{"formula": "hexagonal lanthanum(III) oxide", "case": "silicon-for-lanthanum substitution paired with interstitial oxygen, charge 0, spin 1/2, about C1 symmetry, nucleus: La with 7 O at 2.37 to 2.72 Å, 2.49 Å from the atom with the most spin", "xc": "HSE", "remark": "this charge is never the stable one; the isotropic part lacks core polarization", "isotropic part of the ¹³⁹La hyperfine tensor [MHz]": 74.5, "¹³⁹La dipolar hyperfine term A_dip (A∥ = A_iso + 2A_dip) [MHz]": 28.9}